DFT results

Al2Ga2N2PAs in Pm, monoclinic was studied in DFT-r2SCAN, where its density of states within about 0.4 eV of the Fermi level equals 0.074 states/eV per atom and its energy relative to the Cm order equals -0.405 meV/atom.

SnSi6C3 in R3m, rhombohedral was studied in rev-vdW-DF2, where its energy of formation equals 0.19 eV per atom.

Within DFT-HSE06, LaCdPS in R-3m, rhombohedral (under +3.6% shear between [0001] and [1-100]) is found to have a calculated band gap of 1.15 eV.

Within DFT-PBEsol, Cr4CoGaS8 in F-43m, cubic (remark: doubtful) is found to have an energy of formation of -0.68 eV per atom.

Within DFT-r2SCAN, Cu2InAlO4 in P2/m, monoclinic (-0.5% biaxial strain parallel to (100)) is found to have a hole mass (harmonic mean over directions) of 1.173 m_e, an energy relative to the unstrained cell of 0.505 meV/atom and a mean in-plane stress, positive in tension of -1.135 GPa.

Cs2Ca2H2Cl3F in Fmmm, orthorhombic was studied in SevenNet-0+D3(BJ) (machine-learned potential), where its volume equals 24.9 Å³ per atom.

TaNbO5 in Pm was studied in MACE-MPA-0 (machine-learned potential) (remark: doubtful), where its volume equals 14.3 Å³ per atom.

Within r2SCAN+rVV10, Co2AlSn2 in P-3m1 is found to have a volume of 15.7 Å³ per atom.

Within DFT-r2SCAN, Ba2CoAuN in P4/mmm (+1% biaxial strain in the (001) plane) is found to have a volume of 23.8 Å³ per atom.

Sn2Cd3SeTe4 in Cm, monoclinic was studied in DFT-PBEsol, where its hole mass (harmonic mean over directions) equals 0.432 m_e.

Within SevenNet-l3i5 (machine-learned potential), La6SnPb2 in Amm2, orthorhombic (remark: doubtful) is found to have a bulk modulus of 41 GPa.

BaPd2S4 in P21/m, monoclinic (+1.6% biaxial strain parallel to (001)) was studied in DFT-r2SCAN, where its longest distance from Pd to its first shell of neighbours equals 2.352 Å and its strain normal to the (001) plane equals -1.854 %.